Relaxed structures from a DFT study of the aqueous oxidation of the Si-H bond of SiH(CH3)2-H (a cluster model of hydrogen-rich SiC or SiCO) by H2O2; 3 further explicit waters

They can include metastable forms and fragments. Learned potentials proposed many of the starting structures.

The reactants' complex (2 C, 16 H, 5 O and 1 Si atoms, singlet), relaxed in B3LYP-D4 in a continuum of water:
24
pbc="F F F"
C 2.111 -0.118 -1.793
Si 2.209 -1.354 -0.391
C 1.124 -0.869 1.055
H 1.808 -2.703 -0.886
O -2.825 -1.284 0.745
O -3.55 -0.142 1.252
O -1.532 1.37 2.209
O -0.426 1.977 -0.268
O -1.782 -0.139 -1.462
H 1.086 -0.066 -2.194
H 2.391 0.889 -1.441
H 2.79 -0.395 -2.617
H 3.624 -1.473 0.066
H 1.218 -1.591 1.882
H 0.068 -0.831 0.749
H 1.406 0.127 1.434
H -2.828 0.407 1.667
H -1.259 0.614 -1.101
H -0.889 0.825 2.687
H -1.076 1.619 1.371
H 0.54 1.904 -0.329
H -0.635 2.861 -0.611
H -2.439 -0.932 -0.105
H -1.134 -0.697 -1.918

The products' complex (2 C, 16 H, 5 O and 1 Si atoms, singlet), relaxed in B3LYP-D4 in a continuum of water:
24
pbc="F F F"
C -0.465 -1.549 -1.076
Si -0.731 0.198 -1.668
C 0.702 0.841 -2.664
H -1.464 0.918 0.395
O -2.293 0.257 1.707
O -0.909 1.236 -0.369
O 1.998 -0.528 1.75
O -0.406 -1.427 2.708
O 1.365 2 0.925
H -1.303 -1.889 -0.447
H 0.462 -1.623 -0.485
H -0.383 -2.235 -1.936
H -1.979 0.249 -2.485
H 1.634 0.795 -2.077
H 0.839 0.235 -3.575
H 0.537 1.887 -2.97
H -2.495 0.91 2.394
H 0.544 1.795 0.41
H 2.24 -1.032 0.958
H 0.47 -1.138 2.344
H -1.627 -0.356 2.115
H -0.546 -2.316 2.347
H 1.98 2.379 0.279
H 1.828 0.392 1.422

An intermediate (2 C, 16 H, 5 O and 1 Si atoms, singlet), relaxed in B3LYP-D4 in a continuum of water:
24
pbc="F F F"
C 2.352 1.931 0.847
Si 0.851 0.792 0.733
C -0.754 1.722 0.326
H 1.095 0.39 -0.813
O 1.625 -1.785 -0.137
O 1.128 -1.002 0.997
O -0.803 -0.328 -2.404
O -2.184 -1.953 -1.034
O -1.197 -2.23 1.213
H 2.247 2.647 1.68
H 2.503 2.496 -0.088
H 3.267 1.342 1.03
H 0.54 0.614 2.241
H -1.594 1.01 0.247
H -0.689 2.266 -0.632
H -1.006 2.435 1.129
H 1.584 -1.099 -0.849
H -0.312 -1.754 1.219
H -1.322 0.464 -2.621
H -0.059 -0.001 -1.84
H -2.156 -2.816 -1.485
H -1.618 -1.282 -1.594
H -1.754 -2.07 -0.048
H -1.742 -1.789 1.884
